Within r2SCAN+rVV10, Ru₂Pd₃Sb₅ [P2₁2₁2₁] (spin polarization neglected) is found to have a density of 9.66 g/cm³, a cohesive energy of 4.39 eV/atom and a states at Fermi level of 0.437 per eV per atom.
Co3Sn3As4 [Im-3m] was studied in r2SCAN+rVV10, where its density equals 8.10 g/cm³, its energy above competing phases equals 252 meV/atom, its cohesive energy equals 3.69 eV/atom and its states at Fermi level equals 0.55 per eV per atom.
BaMoSe₄ [P4/nbm] was studied in r2SCAN, where its density equals 4.39 g/cm³ and its cohesive energy equals 3.99 eV/atom.
SbAsTe₃ [C2/m] was studied in r2SCAN+rVV10, where its density equals 6.12 g/cm³, its energy above competing phases equals 16 meV/atom and its cohesive energy equals 2.73 eV/atom.
Within r2SCAN+U, SrZnNiO₃ [Cmcm] is found to have a density of 5.82 g/cm³ and an energy above competing phases of 163 meV/atom.
Sc₂Te₂Se [C2/c] was studied in r2SCAN+rVV10, where its density equals 5.07 g/cm³, its energy above competing phases equals 9 meV/atom and its cohesive energy equals 4.84 eV/atom.
Within r2SCAN+rVV10, CrNbSe₄ [P3m1] is found to have a density of 5.88 g/cm³, an energy above competing phases of 48 meV/atom, a cohesive energy of 4.37 eV/atom and a states at Fermi level of 0.42 per eV per atom.
Ni₃GeS₅ [R3̄m] was studied in r2SCAN+rVV10, where its density equals 4.70 g/cm³, its energy above competing phases equals 13 meV/atom and its cohesive energy equals 4.26 eV/atom.
Within r2SCAN+U, KCu₃Mg₂Ru₂O₁₂ [Pn3̄] is found to have a density of 5.44 g/cm³ and an energy above competing phases of 33 meV/atom.
Within r2SCAN, Co₅Pd₃ [P4/nmm] is found to have a density of 10.16 g/cm³, an energy above competing phases of 13 meV/atom, a cohesive energy of 4.49 eV/atom and a states at Fermi level of 0.84 per eV per atom.
ZnGeF₄ [P2₁] was studied in r2SCAN, where its density equals 4.24 g/cm³, its energy above competing phases equals 47 meV/atom and its cohesive energy equals 3.85 eV/atom.
MnV₂F₆ [P4₂/mnm] was studied in r2SCAN+U, where its density equals 3.93 g/cm³ and its energy above competing phases equals 2 meV/atom.